Simulation summary

Task: estimate the rev-vdW-DF2 result for SiHCl2* → SiCl2* + H* on the Si-terminated NbSi2(10-12) surface.
Answer: d(Si–H) at the transition state for the bond being cleaved 2.16 angstrom, ν_imag of the transition state (magnitude, slab frozen) 717 cm⁻¹, net adsorbate charge at the transition state from Bader analysis -0.69 e and zero-point energy contribution to the forward activation barrier -0.09 eV

Q: What does rev-vdW-DF2 give for H atom transfer from adsorbed SiHOCH(CH3)2 to the Si-terminated C54-TiSi2(111) surface, leaving SiOCH(CH3)2*?
A: The d(Si–H) at the transition state for the bond being cleaved is 2.35 angstrom, the ν_imag of the transition state (magnitude, slab frozen) is 453 cm⁻¹, the net adsorbate charge at the transition state from Bader analysis is -0.47 e and the zero-point energy contribution to the forward activation barrier is -0.09 eV.

Q: What does rev-vdW-DF2 give for the surface reaction SiH2N(CH3)2(a) → SiHN(CH3)2(a) + H(a) on the Si termination of hexagonal MoSi2(10-11) (remark: the surface itself rearranges)?
A: The d(Si–H) at the transition state for the bond being cleaved is 2.15 angstrom, the ν_imag of the transition state (magnitude, slab frozen) is 385 cm⁻¹, the net adsorbate charge at the transition state from Bader analysis is -0.54 e and the zero-point energy contribution to the forward activation barrier is -0.06 eV.

Task: estimate the rev-vdW-DF2 result for the reaction SiH2N(CH3)2* → SiHN(CH3)2* + H* on Co/Si-terminated CoSi(100).
Answer: d(Si–H) at the transition state for the bond being cleaved 2.36 angstrom, ν_imag of the transition state (magnitude, slab frozen) 250 cm⁻¹, net adsorbate charge at the transition state from Bader analysis 0.12 e and zero-point energy contribution to the forward activation barrier -0.06 eV